Simulation summary

monoclinic RbAlGe2O6 (C2/m) by r2SCAN+rVV10 -> D_calc 4.16 g/cm3, decomposition energy ΔE_d (compound minus competing phases) 40 meV/atom, cohesion energy 5.26 eV/atom
FeNbBr8 (Cmcm) by r2SCAN+rVV10 -> maximum local magnetic moment 3.73 μB, J_s 0.00 T, ferromagnetic stabilization energy relative to the lowest competing magnetic order -16 meV per magnetic atom
orthorhombic Gd6Ni2Sn (Immm) by r2SCAN -> D_calc 8.28 g/cm3, decomposition energy ΔE_d (compound minus competing phases) 67 meV/atom, cohesion energy 4.42 eV/atom, DOS at the Fermi level 0.84 per eV per atom
monoclinic NaBeAlP2 (P21/m) by HSE06 -> formation energy per atom -0.61 eV/atom